Computed values

| Compound | Space group | System | Theory | Result | measured |
|---|---|---|---|---|---|
| Sr2TiNbO6 | #123 | +1.6% uniaxial strain along [110] | GGA-PBEsol | volume per atom 12.5 Å³/atom | - |
| ordered Ga0.6Al0.4Sb | #44 | - | HSE06@PBE | calculated band gap Eg 1.09 eV | Ga0.6Al0.4Sb (alloy, F-43m): band gap 1.16 eV (300 K, cast ingot, p-type 8.6e17 to 2.8e18 cm-3, optical) |